Computed values

1. amorphous HfO$_2$ with 6.7 OH/nm², reaction O-H* + HfI4 → O-HfI3* + HI at a full inhibitor layer of (dimethylamino)trimethylsilane (bound by SiMe3(NMe2) + H* → SiC3H9* + C2H7N; 2.5 per nm²), at a gas pressure of 10 Pa, in a 1.19 nm² simulation cell: transition-state theory on HSE06-D3(BJ)//r²SCAN+rVV10 (remark: not checked against measurements; one patch of a glass that a learned potential made; with estimated vibrations) Arrhenius activation energy for reaction from the adsorbed state (250 °C) 1.43 eV, log10 of the backward rate constant (s⁻¹) at 250 °C 0.2, E$_a$ for desorption of the gaseous product (Arrhenius, 250 °C) 0.44 eV, log10[k$_{des}$(product) (s⁻¹)] at 250 °C 11.3, log10 of the fraction of impinging molecules that react at 250 °C -3.8